DFT results

According to DFT-PBEsol, trigonal HfTa5C6 (P-3m1, No. 164) (ε_[0001] = +1.2%, uniaxial) has a D(E) averaged from about 0.4 eV below to about 0.4 eV above E_F of 0.294 states/eV per atom, a total energy per atom referenced to zero strain of 2.411 meV/atom and a uniaxial stress σ (positive in tension) of 5.755 GPa.
At the DFT-PBE level, monoclinic ordered W0.5Mo0.5O3 (P21, No. 4) (ε_[010] = -2.25%, uniaxial) shows a m_h* (harmonic average over directions) of 1.684 m_e.